TaPd2Cu (space group P4/mmm), (110) surface, 4.0 Å film by DFT-LDA (remark: doubtful: it includes the strain energy of another functional's geometry) => surface energy per unit area 2.33 J/m²
Hf2ZrVSe8 (space group P2/m) by DFT (PBEsol) => near-Fermi-level density of states (DOS, window half-width ≈ 0.4 eV) 0.366 states/eV per atom, near-EF spin polarization 63.25 %, highest spin moment of any atom 1.703 μB
TaMo2CN2 (space group P-6m2), (11-20) surface plane, 4.3 Å thick layer by optB88-vdW => near-Fermi-level density of states (DOS, window half-width ≈ 0.2 eV) 0.686 states/eV per atom
Mg4Pd3Au (space group R-3m) by GAM => near-Fermi-level density of states (DOS, window half-width ≈ 0.2 eV) 0.354 states/eV per atom
GeSi3 (space group I-42d) by DFT-LDA => calculated bandgap 0.46 eV
Rh3Cu7 (space group C2/m), (110) surface plane, 10.5 Å thick layer by HISS (remark: doubtful: it includes the strain energy of another functional's geometry) => surface energy per unit area 1.77 J/m²
MnSe2O5 (space group C2/c), neutral Se interstitial, 32-atom supercell, referenced to the pure elements by HSE06 hybrid DFT => formation energy E_f 3.08 eV
Co2Ge3O8 (space group C2/m) by DFT (PBEsol) => mean atomic volume 10.3 A^3/atom
Ta2MnSe4 (space group P-1) by PBEsol+DMFT => largest local d moment surviving at long times in the paramagnet 4.061 μB, largest unscreened (instantaneous) d-shell local moment 4.139 μB
Ti3AuAl2 (space group Cmmm), (100) surface plane, 7.8 Å thick layer by DFT (PBEsol) => near-Fermi-level density of states (DOS, window half-width ≈ 0.2 eV) 1.113 states/eV per atom
MgHf2Ti3Ni6 (space group Immm) by r2SCAN meta-GGA => near-Fermi-level density of states (DOS, window half-width ≈ 0.4 eV) 0.813 states/eV per atom, mixing enthalpy with respect to Immm MgTi5Ni6 and Immm MgHf5Ni6 -1.621 meV/atom
1T-titanium diselenide, C substitutional on Se, substituted fraction x = 1/18 by HSE06+D3(BJ) => near-Fermi-level density of states (DOS, window half-width ≈ 0.4 eV) 0.196 states/eV per atom